DFT results

Y$_2$ZnNiO$_6$ (No. 148) was studied in r2SCAN+U, where its frequency of the highest polar LO mode equals 690 cm⁻¹.